compound	space group	system	method	remark	result
BiO2(001) slab	#15	14.6 Å slab	r2SCAN+D3(BJ)	-	surface energy γ 1.5 J/m2
Mg2NF	#227	-	LC-ωPBE	-	theoretical band gap 7.4 eV
Sr2ZnPBi	#36	-	r2SCAN	doubtful: the gap is so narrow that the bands may be crossed or inverted	theoretical band gap 0.0 eV
In7AlP4As4	Cm	-	HSE06	-	theoretical largest energy gap near the Fermi level 0.915 eV; theoretical HOMO-LUMO gap 0.915 eV
RbAgHgSe2(010) slab	#12	4.4 Å slab	HSE06	-	theoretical Eg^dir 2.904 eV
RuCoNi(110) slab	#107	10.8 Å slab	r2SCAN	-	mean nearest-neighbour distance 2.457 Å; vertical distance between the film's topmost and bottommost nuclei 9.118 Å; separation of the closest pair of atoms 2.383 Å
Li2FeSiO4	#31	substitutional Cr impurity at the Fe site, 1 of 4 replaced	r2SCAN	-	substitutional energy -0.4 eV
LaYGe3	C2/c	Lu substituting for Y, 1 in 6	r2SCAN	-	lattice constant a 4.350 Å; cell length b 26.89 Å; unit cell dimension c 4.016 Å; mean dopant–neighbour distance over the 7 closest atoms 2.960 Å; volume change per atom -0.484 %
Co5GeSi4	P4/m	-	PBEsol	-	D(E) averaged from about 0.2 eV below to about 0.2 eV above EF 0.698 states/eV per atom; Voigt–Reuss–Hill shear modulus 42.48 GPa; modulus of elasticity (Hill average) 119.0 GPa; C11 246.9 GPa; C12 180.1 GPa; C13 150.4 GPa
Na2US3	C2/m	(010) surface, 17.8 Å film	r2SCAN	-	conduction band minimum below the vacuum level 3.9 eV
Ti2AlO5	#63	-	r2SCAN+D3(BJ)	-	formation energy -3.3 eV atom⁻¹
Tl2ZnSnSe4(100) slab	#121	8.0 Å slab	PBEsol	-	conduction band minimum below the vacuum level 4.8 eV